Calculated properties

SnKSb in P6_3mc, hexagonal by r2SCAN with spin-orbit coupling -> share of the conduction edge's spins on one axis in r2SCAN 50 %, valley splitting of the valence edge in r2SCAN 0.000 meV
Bi2TeSe2 in P3m1, trigonal by r2SCAN with spin-orbit coupling -> share of the conduction edge's spins on one axis in r2SCAN 50 %, valley splitting of the valence edge in r2SCAN 0.000 meV